## gaseous AlFI, name: fluoroiodoaluminium
ωB97M-V//ωB97X-D3(BJ) results
Al 3s share of the orbital emptied by vertical ionization: 45 %
I 5p share of the orbital emptied by vertical ionization: 24 %
Al 3p share of the orbital emptied by vertical ionization: 19 %
F 2p share of the orbital emptied by vertical ionization: 5 %
share of the orbital emptied by vertical ionization that lies outside the free atoms' occupied shells: 6 %
root-mean-square radius of the orbital emptied by vertical ionization: 2.0 Å

## beta-silicon nitride, C interstitial defect (Cᵢ), net spin 1 μB at charge -3 and 0 μB at charge -4, in a metastable form at charge -3
r2SCAN results
remark: one charge is never the lowest (negative U); the same atoms are lower as another defect; an unsure charge correction; this method missed its lab check
transition level above valence band (-3/-4): 3.48 eV
transition level below conduction band (-3/-4): 1.51 eV

## one tungsten atom on an unsupported 1H-phase MoS₂ monolayer with one sulfur vacancy on the upper side
r2SCAN+rVV10 results
remark: this method missed its lab check
energy relative to the free atom (at the transition state for passing through): -1.60 eV
energy relative to bulk W (at the transition state for passing through): 6.76 eV
energy relative to an adatom on the pristine sheet (at the transition state for passing through): 0.33 eV

## low-density a-InGaZnO₄ (ρ = 5.53 g/cm³), O atom (bonded to 1 In, 1 Ga and 1 Zn; 3.24 Å from the defect) at an O vacancy (charge +2; the missing O was bonded to 2 In and 1 Ga; nearest metals In at 2.4 Å, In at 2.5 Å, Ga at 2.9 Å, Ga at 3.0 Å and Zn at 3.1 Å)
r2SCAN results
remark: such values missed their lab check; a learned potential made the glass
quadrupole coupling C_Q of ¹⁷O: 4.75 MHz
field-gradient asymmetry η: 0.30

## reaction Ru(acac)2(CO)2(g) + 18 N2O(g) → Ru(s) + 12 CO2(g) + 7 H2(g) + 18 N2(g), acac: acetylacetonate
r2SCAN+rVV10//rev-vdW-DF2 results
remark: this method missed its lab check, putting depositions too far uphill
electronic reaction energy: -40.46 eV
reaction free energy with each gas at 1 bar (200 °C): -54.40 eV
reaction free energy with each gas at 1 bar (300 °C): -56.84 eV
reaction free energy with each gas at 1 bar (400 °C): -59.33 eV

## the gas-phase dissociative ionization e⁻ + WF3Cl2 → WF2Cl2⁺ + F + 2 e⁻
B2GP-PLYP-D3(BJ)//ωB97X-D3(BJ) results
remark: not checked against measurements
thermochemical threshold energy at 0 K: 12.96 eV

## silanol-terminated SiO₂ (α-cristobalite, (101) face) with 4.9 single ≡Si–OH sites per nm², O atom (in C6H20HfN3O3Zr; bonded to H, Zr and Hf) of the adsorbed product of the step Zr-O-H* + Hf(NMe2)4 → Zr-O-Hf(NMe2)3* + HNMe2 (earlier: ZrCl4 binds at O-H and loses Cl as HCl, then H2O replaces the grafted group's Cl with OH, releasing HCl (three times)), coverage 0.61 per nm²
r2SCAN+rVV10 results
remark: the product may have lower forms
bond length O-H: 0.96 Å
bond length O-Zr: 2.06 Å
bond length O-Hf: 2.31 Å
height above the adsorbate-free surface's top heavy atom: 2.5 Å

## the gas-phase dissociation W(NH2)2⁻ → W(NH2)⁻ + NH2
ωB97M-V//ωB97X-D3(BJ) results
remark: not checked against measurements
dissociation energy at 0 K: 4.15 eV